bare NiSi(010), in the setting Pnma, whose b is the shortest axis, I atom (in I2Ti; bonded to Ti, and to Ni of the surface; one of 2 alike) of reacted TiI4 (split into I2Ti (on Ni and Si), I (on Si) and I (on Ni)), coverage 0.89 per nm²
functional: r2SCAN ΔSCF on r2SCAN+rVV10 geometries
remark: its lab check passed, but had no case like this; the thin slab distorts; the surface is metastable, as it has a lower form; other products may be lower
I 3d5/2 BE (vs. E$_F$, one-point calibration to experiment): 619.15 eV

Ru(0001), with a quarter layer of O in hcp hollows (2×2), I atom (bonded to Si, and to Ru of the surface; one of 3 alike) of intact adsorbed SiI4, coverage 0.99 per nm²
functional: r2SCAN ΔSCF on r2SCAN+rVV10 geometries
remark: its lab check passed, but had no case like this; at best metastable, as a reacted form is lower
I 3d5/2 BE (vs. E$_F$, one-point calibration to experiment): 619.70 eV